{"formula": "amorphous TiO2 with 4.1 OH per nm²", "case": "reaction [C5H7O2]* + HfCl4 → Cl* + [C5H7O2]HfCl3* at a full inhibitor layer of acetylacetone (enol) (bound by Hacac + OH* → C5H7O2* + H2O; 2.0 per nm²), less one molecule per cell,, 1.46 nm² cell, gas at 10 Pa", "xc": "transition-state theory on optB88-vdW//r2SCAN+rVV10", "remark": "not checked against measurements; from a constrained structure, not a true saddle; one patch of a glass that a learned potential made; with estimated vibrations", "log10 of the rate constant from the adsorbed state in s⁻¹ at 250 °C": 7.3}
{"formula": "bare (100) face of TiN", "case": "reaction Mo(PhEt)2 → Mo(PhEt)* + PhEt* (Mo(PhEt)2 = bis(ethylbenzene)molybdenum) at a full inhibitor layer of butylphosphonic acid (bound by BuPO3H2 → PC4H10O3* + ½ H2; 5.6 per nm²), 1.78 nm² cell, gas at 10 Pa", "xc": "transition-state theory on optB88-vdW//r2SCAN+rVV10", "remark": "not checked against measurements; a surface atom is drawn up, over an unknown barrier; from a constrained structure, not a true saddle; its electronic state is in doubt; the inhibitors move aside, over an unknown barrier; with estimated vibrations", "log10 of the rate constant from the adsorbed state in s⁻¹ at 250 °C": -92.1}
{"formula": "amorphous Al₂O₃ surface with an OH density of 7.2 nm⁻²", "case": "reaction O-[C3H7Cl2Si]* + MoO2Cl2 → O-MoOCl2(O[C3H7Cl2Si])* at a full inhibitor layer of trichloro(propyl)silane (bound by Si(nPr)Cl3 + H* → SiC3H7Cl2* + HCl; 2.7 per nm²), less one molecule per cell,, 1.11 nm² cell, gas at 10 Pa", "xc": "transition-state theory on HSE06-D3(BJ)//r2SCAN+rVV10", "remark": "not checked against measurements; from a constrained structure, not a true saddle; one patch of a glass that a learned potential made; the slab has a lower form; with estimated vibrations", "log10 of the rate constant from the adsorbed state in s⁻¹ at 400 °C": 4.5}
{"formula": "bare Ru(0001)", "case": "reaction Hf(MeCp)2Me(OMe) → Hf(MeCp)2(OMe)* + Me* (Hf(MeCp)2Me(OMe) = methoxo(methyl)bis(methylcyclopentadienyl)hafnium) at a full inhibitor layer of ethanol (bound by EtOH → C2H5O* + ½ H2; 5.7 per nm²), 1.57 nm² cell, gas at 10 Pa", "xc": "transition-state theory on optB88-vdW//r2SCAN+rVV10", "remark": "not checked against measurements; an unconfirmed saddle; the inhibitors move aside, over an unknown barrier; with estimated vibrations", "log10 of the rate constant from the adsorbed state in s⁻¹ at 250 °C": -12.4}
{"formula": "methylated amorphous SiO2 (a model of SiOCH), with 2.8 Si-CH3 and 1.4 OH per nm², carrying the product of Ru(chd)(CO)3 → Ru(chd)(CO)2* + CO", "case": "reaction Ru(chd)(CO)2* + H2 → Ru(chd)(CO)(H2)* + CO, 1.45 nm² cell, gas at 10 Pa", "xc": "transition-state theory on rev-vdW-DF2//r2SCAN+rVV10", "remark": "not checked against measurements; an approximate top, which may be no true saddle; an unconfirmed saddle; one patch of a glass that a learned potential made; the slab may have a lower form; with estimated vibrations", "log10 of the rate constant from the adsorbed state in s⁻¹ at 250 °C": -4.5}
{"formula": "native oxide of tungsten, modeled as amorphous WO₃ with 4.1 OH per nm²", "case": "reaction O-[C3H9Si]* + MoO2Cl2 → O-MoOCl2(O[C3H9Si])* at a full inhibitor layer of (dimethylamino)trimethylsilane (bound by SiMe3(NMe2) + H* → SiC3H9* + C2H7N; 2.7 per nm²), 1.46 nm² cell, gas at 10 Pa", "xc": "transition-state theory on ωB97M-V//r2SCAN+rVV10", "remark": "not checked against measurements; one patch of a glass that a learned potential made; with estimated vibrations", "log10 of the rate constant from the adsorbed state in s⁻¹ at 400 °C": -3.0}
{"formula": "bare W(110)", "case": "reaction [C4H7O]* + Mo(CO)6 → [C4H7O]Mo(CO)5* + CO at a full inhibitor layer of butanal (bound by butanal → C4H7O* + ½ H2; 4.0 per nm²), 1.48 nm² cell, gas at 10 Pa", "xc": "transition-state theory on optB88-vdW//r2SCAN+rVV10", "remark": "not checked against measurements; from a constrained structure, not a true saddle; with estimated vibrations", "log10 of the rate constant from the adsorbed state in s⁻¹ at 250 °C": -8.1}
{"formula": "bare molybdenum(110)", "case": "reaction Zr(NMe2)4 → Zr(NMe2)3* + NMe2* (Zr(NMe2)4 = tetrakis(dimethylamido)zirconium), 1.12 nm² cell, gas at 10 Pa", "xc": "transition-state theory on rev-vdW-DF2//r2SCAN+rVV10", "remark": "this method missed its lab check on sticking probabilities; a higher saddle may lie on the way; crowded by its periodic images", "log10 of the rate constant from the adsorbed state in s⁻¹ at 250 °C": 8.8}
{"formula": "amorphous Si3N4 with 4.3 NH2 and 4.3 NH per nm²", "case": "reaction [C5H7O2]* + RuCp2 → C5H5* + [C5H7O2]Ru(C5H5) (RuCp2 = bis(cyclopentadienyl)ruthenium) at a full inhibitor layer of acetylacetone (enol) (bound by Hacac + NH2* → C5H7O2* + NH3; 3.4 per nm²), 1.16 nm² cell, gas at 10 Pa", "xc": "transition-state theory on ωB97M-V//r2SCAN+rVV10", "remark": "not checked against measurements; from a constrained structure, not a true saddle; its edge-sharing tetrahedra may be unusually reactive; one patch of a glass that a learned potential made; the slab has a lower form; with estimated vibrations", "log10 of the rate constant from the adsorbed state in s⁻¹ at 250 °C": -58.8}
{"formula": "amorphous HfO2 with 6.7 OH per nm²", "case": "reaction O-[C5H13O2Si]* + MoO2Cl2 → O-MoO2Cl* + [C5H13O2Si]Cl* at a full inhibitor layer of trimethoxy(propyl)silane (bound by Si(nPr)(OMe)3 + H* → SiC5H13O2* + CH4O; 2.5 per nm²), less one molecule per cell,, 1.19 nm² cell, gas at 10 Pa", "xc": "transition-state theory on rev-vdW-DF2//r2SCAN+rVV10", "remark": "not checked against measurements; one patch of a glass that a learned potential made; with estimated vibrations", "log10 of the rate constant from the adsorbed state in s⁻¹ at 400 °C": 2.1}
{"formula": "bare copper(111)", "case": "reaction [C4H9S]* + Ru(EtCp)2 → EtCp* + [C4H9S]Ru(EtCp) (Ru(EtCp)2 = bis(ethylcyclopentadienyl)ruthenium) at a full inhibitor layer of butanethiol (bound by BuSH → C4H9S* + ½ H2; 6.1 per nm²), less one molecule per cell,, 1.48 nm² cell, gas at 10 Pa", "xc": "transition-state theory on rev-vdW-DF2//r2SCAN+rVV10", "remark": "not checked against measurements; a higher saddle may lie on the way; an inhibitor lifts off the surface, over an unknown barrier; an unconfirmed saddle; includes a rearrangement of the surface; the top may be a constrained point on the way into the layer; with estimated vibrations", "log10 of the rate constant from the adsorbed state in s⁻¹ at 250 °C": -12.9}
{"formula": "hydrogen-terminated silicon (110) surface with one H atom on each topmost Si", "case": "reaction Si-H* + Si2H6 → Si-SiH2(SiH3)* + H2, 1.25 nm² cell, gas at 10 Pa", "xc": "transition-state theory on rev-vdW-DF2//r2SCAN+rVV10", "remark": "this method missed its lab check on sticking probabilities; with estimated vibrations", "log10 of the rate constant from the adsorbed state in s⁻¹ at 250 °C": -11.2}